At the r2SCAN+D3(BJ)-ATM level, TaAs (space group I4₁md) (-1% axial strain in the [100] direction) shows a mean atomic volume of 17.2 Å³ per atom.
At the SevenNet-l3i5 (machine-learned potential) level, Ir3CuAl4 (space group I4/mmm) (I4/mmm order with 50% unlike pairs) shows a mean atomic volume of 13.7 Å³ per atom.
According to rVV10, VWS₃Se (space group P3m1) (under an applied pressure of 6 GPa) has a mean atomic volume of 17.3 Å³ per atom.
At the DFT-PBEsol level, VFeGaC (space group P63mc) shows a mean atomic volume of 11.1 Å³ per atom.
At the DFT-PBEsol level, In3GaAs2Sb2 (space group Pm) shows a mean atomic volume of 30.0 Å³ per atom.
According to optPBE-vdW, Co₃Zn₂ (space group P4/mmm) has a mean atomic volume of 12.0 Å³ per atom.
At the DFT-r2SCAN level, Sn3InN2 (space group P63/mmc) (at 16 GPa) shows a mean atomic volume of 15.8 Å³ per atom.
At the r2SCAN+SOC level, TaTi3SiC2 (space group Cmcm) shows a mean atomic volume of 12.8 Å³ per atom.
According to DFT-r2SCAN, LaNi₇O₁₂ (space group Im3̄) (under an applied pressure of 3 GPa) has a mean atomic volume of 9.2 Å³ per atom.
According to DFT-PBEsol, LaBi (space group P4/mmm) has a mean atomic volume of 30.9 Å³ per atom.
At the BEEF-vdW level, Co₆NiTa₂Sn₂ (space group P3m1) shows a mean atomic volume of 14.1 Å³ per atom.
According to DFT (LDA), GaBr₂ (space group P3̄m1) has a mean atomic volume of 25.0 Å³ per atom.
According to SevenNet-l3i5 (machine-learned potential), CdPb₂ZnO₄ (space group Imm2) (under an applied pressure of 2.5 GPa) has a mean atomic volume of 18.0 Å³ per atom.
At the DFT-r2SCAN level, SrCuTeO₆ (space group P3̄1c) (+0.8% (0001) biaxial strain) shows a mean atomic volume of 13.7 Å³ per atom.
At the DFT-PBEsol level, Cu₃ZnAl₂ (space group Imma) (-1.2% (001) biaxial strain) shows a mean atomic volume of 12.5 Å³ per atom.
At the HSE12+SOC level, Y₂FeMoCSi₂ (space group Cm) shows a mean atomic volume of 16.2 Å³ per atom.